Simulation summary

the reaction SiH3N(CH3)2* → N(CH3)2* + SiH3* on Si/Ti-terminated C54-TiSi2(131) (axes a < b < c) was studied in harmonic transition-state theory on optB88-vdW//rev-vdW-DF2 (remark: the same calculation in rev-vdW-DF2 missed its lab check on barriers), where its log10 of the forward rate constant in s⁻¹ at 200 °C equals 12.3, its log10 of the forward rate constant in s⁻¹ at 300 °C equals 12.4, its log10 of the forward rate constant in s⁻¹ at 400 °C equals 12.5, its log10 of the reverse rate coefficient in s⁻¹ per surface site at 300 °C, for unit coverages of the reacting species equals 6.1 and its base-10 logarithm of the reactive sticking coefficient at 300 °C equals 0.0.
RuHOF3* dissociation to RuOF3* + H* at the (0001) surface of ruthenium was studied in harmonic transition-state theory on rev-vdW-DF2 (remark: this method missed its lab check on barriers; further bonds break past the saddle), where its log10 of the forward rate constant in s⁻¹ at 200 °C equals 9.5, its log10 of the forward rate constant in s⁻¹ at 300 °C equals 10.2, its log10 of the forward rate constant in s⁻¹ at 400 °C equals 10.8 and its log10 of the reverse rate coefficient in s⁻¹ per surface site at 300 °C, for unit coverages of the reacting species equals 6.3.
the reaction cyclo[CH2CH2CH2CH2CH2CH2CH2CH]* → cyclo[CH2CH2CH2CH2CH2CH2CHCH]* + H* on Al-terminated θ-CuAl2(001) was studied in harmonic transition-state theory on r2SCAN+rVV10//rev-vdW-DF2 (remark: the same calculation in rev-vdW-DF2 missed its lab check on barriers), where its log10 of the forward rate constant in s⁻¹ at 200 °C equals 2.8, its log10 of the forward rate constant in s⁻¹ at 300 °C equals 4.6, its log10 of the forward rate constant in s⁻¹ at 400 °C equals 5.9 and its log10 of the reverse rate coefficient in s⁻¹ per surface site at 300 °C, for unit coverages of the reacting species equals 4.4.
Within harmonic transition-state theory on rev-vdW-DF2, H atom transfer from adsorbed CH3CH2CH2CH3 to the Al-terminated Al3Ti(110) surface, leaving CH3CH2CH2CH2* (remark: this method missed its lab check on barriers) is found to have a log10 of the forward rate constant in s⁻¹ at 200 °C of -3.9, a log10 of the forward rate constant in s⁻¹ at 300 °C of -1.2, a log10 of the forward rate constant in s⁻¹ at 400 °C of 0.8, a log10 of the reverse rate coefficient in s⁻¹ per surface site at 300 °C, for unit coverages of the reacting species of 3.6 and a base-10 logarithm of the reactive sticking coefficient at 300 °C of -13.8.
Within harmonic transition-state theory on RPBE//rev-vdW-DF2, SiH2I* → SiHI* + H* on the Mo/Si-terminated (110) surface of tetragonal MoSi2 is found to have a log10 of the forward rate constant in s⁻¹ at 200 °C of 10.1, a log10 of the forward rate constant in s⁻¹ at 300 °C of 10.6, a log10 of the forward rate constant in s⁻¹ at 400 °C of 10.9 and a log10 of the reverse rate coefficient in s⁻¹ per surface site at 300 °C, for unit coverages of the reacting species of 12.2.
Within harmonic transition-state theory on rev-vdW-DF2, the reaction NHNH* → 2 NH* on Ir(111) (remark: this method missed its lab check on barriers) is found to have a log10 of the forward rate constant in s⁻¹ at 200 °C of 2.5, a log10 of the forward rate constant in s⁻¹ at 300 °C of 4.3, a log10 of the forward rate constant in s⁻¹ at 400 °C of 5.6, a log10 of the reverse rate coefficient in s⁻¹ per surface site at 300 °C, for unit coverages of the reacting species of -8.9 and a base-10 logarithm of the reactive sticking coefficient at 300 °C of 0.0.
Within harmonic transition-state theory on r2SCAN+rVV10//rev-vdW-DF2, the surface reaction cyclo[CCH(O)CH2CH2CCHCH2CH](ads) → cyclo[CCH(O)CH2CH2CCHCHCH](ads) + H(ads) on Rh(111) (remark: the same calculation in rev-vdW-DF2 missed its lab check on barriers; the slab's lower magnetic state isn't used) is found to have a log10 of the forward rate constant in s⁻¹ at 200 °C of 8.6, a log10 of the forward rate constant in s⁻¹ at 300 °C of 9.3, a log10 of the forward rate constant in s⁻¹ at 400 °C of 9.9 and a log10 of the reverse rate coefficient in s⁻¹ per surface site at 300 °C, for unit coverages of the reacting species of 1.4.
CH2N(CH2)CHC_ad → CH2N(CH)CHC_ad + H_ad on δ-Ni2Si (100) (Ni-terminated, axes b < a < c) was studied in harmonic transition-state theory on r2SCAN+rVV10//rev-vdW-DF2 (remark: the same calculation in rev-vdW-DF2 missed its lab check on barriers), where its log10 of the forward rate constant in s⁻¹ at 200 °C equals 5.7, its log10 of the forward rate constant in s⁻¹ at 300 °C equals 7.0, its log10 of the forward rate constant in s⁻¹ at 400 °C equals 7.9 and its log10 of the reverse rate coefficient in s⁻¹ per surface site at 300 °C, for unit coverages of the reacting species equals 10.4.
Mo(CO)(a) → Mo(a) + CO(a) on the (321) face of molybdenum was studied in harmonic transition-state theory on r2SCAN+rVV10//rev-vdW-DF2 (remark: the same calculation in rev-vdW-DF2 missed its lab check on barriers), where its log10 of the forward rate constant in s⁻¹ at 200 °C equals 6.2, its log10 of the forward rate constant in s⁻¹ at 300 °C equals 7.5, its log10 of the forward rate constant in s⁻¹ at 400 °C equals 8.4 and its log10 of the reverse rate coefficient in s⁻¹ per surface site at 300 °C, for unit coverages of the reacting species equals 9.9.
the reaction Ti(CH3CH(CH3)O)(NH3)* → Ti(CH3CH(CH3)O)* + NH3* on N/Ti-terminated TiN(100) was studied in harmonic transition-state theory on RPBE//rev-vdW-DF2, where its log10 of the forward rate constant in s⁻¹ at 200 °C equals 4.8, its log10 of the forward rate constant in s⁻¹ at 300 °C equals 6.2, its log10 of the forward rate constant in s⁻¹ at 400 °C equals 7.1 and its log10 of the reverse rate coefficient in s⁻¹ per surface site at 300 °C, for unit coverages of the reacting species equals 9.7.
the reaction Mo(cyclo[CCHCHCHCHCH])* → Mo* + cyclo[CCHCHCHCHCH]* on Mo/N-terminated β-Mo2N(001) was studied in harmonic transition-state theory on r2SCAN+rVV10//rev-vdW-DF2 (remark: the same calculation in rev-vdW-DF2 missed its lab check on barriers), where its log10 of the forward rate constant in s⁻¹ at 200 °C equals 3.9, its log10 of the forward rate constant in s⁻¹ at 300 °C equals 5.5, its log10 of the forward rate constant in s⁻¹ at 400 °C equals 6.6 and its log10 of the reverse rate coefficient in s⁻¹ per surface site at 300 °C, for unit coverages of the reacting species equals 8.0.
Within harmonic transition-state theory on optB88-vdW//rev-vdW-DF2, the reaction C6H6* → cyclo[CCHCHCHCHCH]* + H* on Si-terminated Mo3Si(110) (remark: the same calculation in rev-vdW-DF2 missed its lab check on barriers) is found to have a log10 of the forward rate constant in s⁻¹ at 200 °C of 2.1, a log10 of the forward rate constant in s⁻¹ at 300 °C of 3.8, a log10 of the forward rate constant in s⁻¹ at 400 °C of 5.1, a log10 of the reverse rate coefficient in s⁻¹ per surface site at 300 °C, for unit coverages of the reacting species of 7.6 and a base-10 logarithm of the reactive sticking coefficient at 300 °C of -6.3.
CH2N* dissociation to CH2* + N* on the CoAl(110) surface exposing both Al and Co was studied in harmonic transition-state theory on r2SCAN+rVV10//rev-vdW-DF2 (remark: the same calculation in rev-vdW-DF2 missed its lab check on barriers; the slab's lower magnetic state isn't used), where its log10 of the forward rate constant in s⁻¹ at 200 °C equals -5.7, its log10 of the forward rate constant in s⁻¹ at 300 °C equals -2.4, its log10 of the forward rate constant in s⁻¹ at 400 °C equals -0.1 and its log10 of the reverse rate coefficient in s⁻¹ per surface site at 300 °C, for unit coverages of the reacting species equals -3.3.